Within r2SCAN, A15 Mo3Sn [Pm-3n] is found to have an elastic constant C11 of 419 GPa, an elastic constant C12 of 136 GPa and an elastic constant C44 of 94.2 GPa.
Within r2SCAN+rVV10, ordered Cs₀.₅Rb₁.₅Se [Pmc2₁] is found to have a VB1–VB2 splitting of 0.02 eV.